Calculated properties

When Be on Al's site next to Sc on Al's site in wurtzite AlN in P63mc (charge 0, spin 1/2, about C1 symmetry, nucleus: Al with 4 N at 1.87 to 1.90 Å, 1.88 Å from the atom with the most spin, the lower in isotropic coupling's size of 2 such) is calculated with HSE (remark: the isotropic part lacks core polarization), the smallest-magnitude principal value of the ²⁷Al hyperfine tensor is -25.5 MHz, the principal ²⁷Al hyperfine coupling of second-largest magnitude is -28.3 MHz and the largest-magnitude principal component of A(²⁷Al) is -29.1 MHz. When a B-substituted Si dangling-bond center (two C and one N back-bond neighbors) near the interface of nitrided SiO2 with the (11-20) face of 4H-SiC (0.7 Å deep in the 4H-SiC, measured from interface 1) is calculated with HSE (remark: one site in one model), the M_tot (spin) for charge state 0 is 0.00 μB, the shortest bond length of the B atom, to N, charge state 0 is 1.503 angstrom and the net atomic charge on the B atom from IAO population analysis, charge state 0 is 0.31 e. We ran RPBE on r2SCAN geometries on Fe incorporated on the Si sublattice in nickel disilicide in Fm-3m, #225 (chemical-potential range limited by precipitation of the pure elements or by vacancies forming spontaneously, without other compounds as competing phases) (remark: not checked against measurements) and found that its heat of solution of bulk iron at the Ni-rich limit is -0.25 eV and its heat of solution of bulk iron at the Si-rich limit is 0.22 eV. We ran r2SCAN+rVV10 on a surface Al atom (bonded to 3 O, and to N of the adsorbate; 2.1 Å below the adsorbate-free surface's top heavy atom; one of 2 alike) beside the adsorbed product of the step O-H* + Hf(NEtMe)4 → O-Hf(NEtMe)3* + HNEtMe on chlorinated α-Al2O3(0001) slab with a terminal Cl density of 5.1 nm⁻² and a bridging OH density of 5.1 nm⁻² (areal coverage of 0.73 per square nanometer) (remark: the product may have lower forms) and found that its smallest bonded Al–O distance is 1.75 angstrom, its largest bond length d(Al–O) is 1.78 angstrom and its Al(surface)-N(adsorbate) bond distance is 1.91 angstrom. We ran RPBE on aluminum arsenide in F-43m, #216 (strained along the (110) plane normal, no lateral cell relaxation) and found that its tensile stress (true) at 1.2% extension is 1.44 GPa, its tensile stress (true) at 3% extension is 3.42 GPa, its tensile stress (true) at 6% extension is 6.32 GPa, its tensile stress (true) at 9% extension is 8.70 GPa, its tensile stress (true) at 12% extension is 10.6 GPa and its tensile stress (true) at 15% extension is 12.0 GPa. When S on Si's site next to interstitial H in diamond cubic Si in Fd-3m (charge 0, spin 1/2, about C3v symmetry, nucleus: Si with 4 Si at 2.35 to 2.37 Å, 3.81 Å from the atom with the most spin, mean of 6 alike) is calculated with HSE (remark: the cell is far too small for this state; the isotropic part lacks core polarization), the ²⁹Si Fermi contact term is -22.6 MHz and the ²⁹Si anisotropic HFCC A_aniso (A∥ = A_iso + 2A_aniso) is -1.01 MHz. When a C atom (in C9H17N2Zr; bonded to 3 H and N; one of 4 alike) of the adsorbed product of the step O-H* + ZrCp(NMe2)3 → O-Zr(C5H5)(NMe2)2* + HNMe2 on amorphous Ta2O5 with 4.7 OH per nm² (coverage 0.79 per nm²) is calculated with PBEsol ΔSCF on r2SCAN+rVV10 geometries (remark: its lab check passed, but had no case like this; one small patch, and a learned potential made the glass; the surface is metastable, as it has a lower form; the product may have lower forms), the C 1s core-level binding energy (CLBE, from the surface's pre-adsorption vacuum level, aligned to one measured peak) is 290.57 eV. When a surface Al atom (bonded to 7 Al, and to Cl of the adsorbate; 0.3 Å above the adsorbate-free surface's top heavy atom) beside intact adsorbed WCl5 on clean Al(111) (areal coverage of 0.91 per square nanometer) is calculated with r2SCAN+rVV10 (remark: may be in another magnetic state), the smallest bonded Al–Al distance is 2.79 angstrom, the longest Al–Al bond length is 2.99 angstrom and the Al(surface)-Cl(adsorbate) bond distance is 2.43 angstrom.